## gas-phase dissociative ionization e⁻ + TiCpF → TiCp + F⁺ + 2 e⁻
PBE0-D3(BJ)//ωB97X-D3(BJ) results
remark: not checked against measurements; a ground state's spin is unsure
thermochemical threshold energy at 0 K: 24.03 eV

## gas-phase dissociative ionization e⁻ + HfCp2(NH2) → HfCp(NH2) + Cp⁺ + 2 e⁻
B2GP-PLYP-D3(BJ)//ωB97X-D3(BJ) results
remark: not checked against measurements
thermochemical threshold energy at 0 K: 13.04 eV

## gas-phase electron-impact dissociative ionization SiCl(NH2) + e⁻ → Cl⁺ + Si(NH2) + 2e⁻
PBE0-D3(BJ)//ωB97X-D3(BJ) results
remark: not checked against measurements
thermochemical threshold energy at 0 K: 17.43 eV

## the gas-phase dissociative ionization e⁻ + WF2(OH) → WF2⁺ + OH + 2 e⁻
ωB97M-V//ωB97X-D3(BJ) results
remark: not checked against measurements; a ground state's spin is unsure
thermochemical threshold energy at 0 K: 12.92 eV

## dissociative ionization of gaseous W(C2H4)(CO)5 by electron impact to give W(CO)5 + C2H4⁺ + 2 e⁻
PBE0-D3(BJ)//ωB97X-D3(BJ) results
remark: not checked against measurements
thermochemical threshold energy at 0 K: 11.67 eV

## reaction SiF(OH)2(g) + e⁻ → Si(OH)2(g) + F⁻(g)
ωB97M-V//ωB97X-D3(BJ) results
remark: not checked against measurements
thermochemical threshold energy at 0 K: 1.03 eV

## the gas-phase dissociative electron attachment e⁻ + RuF2(OH) → RuF2⁻ + OH
B2GP-PLYP-D3(BJ)//ωB97X-D3(BJ) results
remark: not checked against measurements
thermochemical threshold energy at 0 K: 0.40 eV

## dissociative electron capture by gaseous CF2BrCF2Br to form atomic bromine and CF2BrCF2⁻ (a loose cluster of fragments), parent molecule: 1,2-dibromotetrafluoroethane
PBE0-D3(BJ)//ωB97X-D3(BJ) results
remark: not checked against measurements
thermochemical threshold energy at 0 K: 0.11 eV

## reaction CFClBrI(g) + e⁻ → CFClBr⁺(g) + I(g) + 2e⁻
r²SCAN-D4//ωB97X-D3(BJ) results
thermochemical threshold energy at 0 K: 9.82 eV

## reaction BH2Br(g) + e⁻ → BH2⁺(g) + Br(g) + 2e⁻
ωB97M-V//ωB97X-D3(BJ) results
remark: not checked against measurements
thermochemical threshold energy at 0 K: 12.70 eV

## electron-impact fragmentation of (CF3)2CO gas into the cation CF3C(O)CF2⁺ and the atomic anion F⁻, parent molecule: hexafluoroacetone
CCSD(T)//ωB97X-D3(BJ) results
remark: not checked against measurements
thermochemical threshold energy at 0 K: 10.95 eV

## the gas-phase ion-pair formation e⁻ + PGMEA → CH3OCH2CHCH3⁺ (rearranged) + OAc⁻ + e⁻, parent molecule: 1-methoxy-2-propyl acetate
r²SCAN-D4//ωB97X-D3(BJ) results
remark: not checked against measurements
thermochemical threshold energy at 0 K: 6.49 eV

## gas-phase dissociative ionization e⁻ + GeMeCl → GeMe⁺ + Cl + 2 e⁻
CCSD(T)//ωB97X-D3(BJ) results
remark: not checked against measurements
thermochemical threshold energy at 0 K: 11.13 eV

## gas-phase dissociative ionization e⁻ + GaH(OMe) → GaH⁺ + OCH3 + 2 e⁻
ωB97M-V//ωB97X-D3(BJ) results
remark: not checked against measurements
thermochemical threshold energy at 0 K: 10.66 eV

## e + GeCl2(THF) → GeCl(THF) + Cl⁻ (dissociative attachment, gas phase), thf: tetrahydrofuran
ωB97M-V//ωB97X-D3(BJ) results
remark: not checked against measurements
thermochemical threshold energy at 0 K: 0.59 eV

## dissociative attachment of a free electron to BFI (gas phase, products BI⁻ and F)
r²SCAN-D4//ωB97X-D3(BJ) results
remark: not checked against measurements
thermochemical threshold energy at 0 K: 5.19 eV

## gas-phase ion-pair formation e⁻ + GaMe2(NH2) → GaMe(NH2)⁺ + CH3⁻ + e⁻
B2GP-PLYP-D3(BJ)//ωB97X-D3(BJ) results
remark: not checked against measurements
thermochemical threshold energy at 0 K: 9.52 eV

## the gas-phase dissociative electron attachment e⁻ + Rh(C5Me5)(C2H4) → Rh(C2H4)⁻ + C5Me5
B2GP-PLYP-D3(BJ)//ωB97X-D3(BJ) results
remark: not checked against measurements
thermochemical threshold energy at 0 K: 3.39 eV

## gas-phase dissociative ionization e⁻ + SnMeF3 → SnF3⁺ + CH3 + 2 e⁻
r²SCAN-D4//ωB97X-D3(BJ) results
remark: not checked against measurements
thermochemical threshold energy at 0 K: 12.96 eV

## the gas-phase ion-pair formation e⁻ + OsO → Os⁺ + O⁻ + e⁻
B2GP-PLYP-D3(BJ)//ωB97X-D3(BJ) results
remark: not checked against measurements; a ground state's spin is unsure; lacks the spin-orbit correction
thermochemical threshold energy at 0 K: 12.12 eV

## DEA reaction of an isolated Ge(OH) molecule yielding Ge⁻ and neutral OH
CCSD(T)//ωB97X-D3(BJ) results
remark: not checked against measurements
thermochemical threshold energy at 0 K: 2.93 eV

## gas-phase dissociative ionization e⁻ + SnMe(OH)3 → SnMe(OH)2⁺ + OH + 2 e⁻
ωB97M-V//ωB97X-D3(BJ) results
remark: not checked against measurements
thermochemical threshold energy at 0 K: 11.13 eV

## gas-phase dissociative electron attachment e⁻ + AuMe → Au⁻ + CH3
r²SCAN-D4//ωB97X-D3(BJ) results
remark: not checked against measurements
thermochemical threshold energy at 0 K: 0.44 eV

## reaction MoClBr4(g) + e⁻ → MoBr4(g) + Cl⁻(g)
ωB97M-V//ωB97X-D3(BJ) results
remark: not checked against measurements
thermochemical threshold energy at 0 K: -1.92 eV